Simulation summary

amorphous InGaZnO4 of low density (5.53 g/cm³), O atom (of a hydroxyl; neighbours In at 2.19 Å (which has 6 O), In at 2.20 Å (6 O); H at 0.965 Å; 0.97 Å from the defect) at interstitial H (charge +1; as a hydroxyl; nearest metals In at 2.7 Å, In at 2.7 Å, Ga at 2.9 Å, In at 3.6 Å and Ga at 4.0 Å); LAK on r2SCAN geometries (remark: such values missed their lab check; a learned potential made the glass; the sign means little, as η is near 1); ¹⁷O quadrupole coupling C_Q (eQV_zz/h): -6.45 MHz; electric-field-gradient (EFG) asymmetry η: 0.86